- tetragonal intermetallic Ir₁₀NiAg in I4/mmm, no. 139: DFT (LDA) (remark: doubtful: it includes the strain energy of another functional's geometry) energy of mixing ΔE_mix (reference states: Ir₅Ni and Ir₅Ag, both in space group P4/mmm) 40.23 meV atom⁻¹